Computed values

## gas-phase reaction Fe(dmap)3 + H2O → Fe(OH)(dmap)2 + Hdmap, dmap: 1-dimethylamino-2-propoxo
ωB97M-V//PBE0-D3(BJ) results
remark: not checked against measurements
298 K reaction enthalpy: 11.4 kJ/mol
Gibbs energy change on reaction at 298 K and 1 bar: -5 kJ/mol
Gibbs energy change on reaction at 500 K and 1 bar: -18 kJ/mol
Gibbs energy change on reaction at 700 K and 1 bar: -32 kJ/mol